Calculated properties

compound  symmetry  system  theory  result
Zn4SSe3  P3m1  -0.5% biaxial strain in the (0001) plane  DFT-PBEsol  energy relative to the unstrained cell 0.462 meV/atom; mean in-plane stress, positive in tension -0.691 GPa
orthorhombic Se₂Si  -  under 2 GPa pressure  r2SCAN0  computed smallest direct gap 3.672 eV